DFT results

1. Y3CoNi8 (space group R-3m): DFT-r2SCAN Ni–Ni nearest-neighbor distance 2.43 Å, first-neighbor distance r(Co–Ni) 2.51 Å, first-neighbor distance r(Y–Ni) 2.83 Å
2. Au8Zn3Al2 (space group Cmmm): DFT-r2SCAN ε1 at 633 nm -20, imaginary part of the dielectric constant at a wavelength of 633 nm 15
3. Ni3FeSe4 (space group P-43m): DFT-r2SCAN Pugh ratio (K/G) 2.27, vl 3.47 km s⁻¹, shear-wave speed cs 1.83 km s⁻¹, mean acoustic wave velocity 2.04 km s⁻¹, Debye temperature (ΘD) 226 K, κ_min 0.55 W/m-K
4. SrIn2Si2O8 (space group P21/c): DFT-r2SCAN ⟨q_Bader⟩(Sr) 1.71 e, ⟨q_Bader⟩(In) 1.98 e, ⟨q_Bader⟩(Si) 3.31 e, ⟨q_Bader⟩(O) -1.54 e
5. YHgTl (space group P-3m1): DFT-r2SCAN formation energy from the elements -0.43 eV atom⁻¹
6. TlHgAlCl4 (space group C2/m): r²SCAN+rVV10 computed minimum direct band gap 3.69 eV, computed band gap with SOC 3.33 eV
7. Sn2SiF8 (space group C2/m): r²SCAN+rVV10 effective hole mass along a direction tilted 19° from the normal to the a–b plane 1.4 m_0, m*h,b 5.8 m_0, valence-band hole effective mass at an angle of 19° to a 18 m_0
8. SrMg2Pd2 (space group I4/mmm): DFT-r2SCAN formation energy from the elements -0.54 eV atom⁻¹